First-principles data

a regular Si-O bond near the interface of SiO2 on the polar faces of 4H-SiC (model 3), 0.2 Å into the amorphous SiO2 from interface 1, the Si face, (0001), of 4H-SiC against SiO2, total charge 0, reaction: Si-O + H2O → Si-OH + H-O by r2SCAN+rVV10 (remark: one path at one site in one model; a route with other bond changes is lower; HSE06 and r2SCAN have different tops; r2SCAN's zero-point terms may not suit the hybrids; not checked against measurements) → apparent reaction barrier measured from the isolated neutral site and gaseous H2O 1.37 eV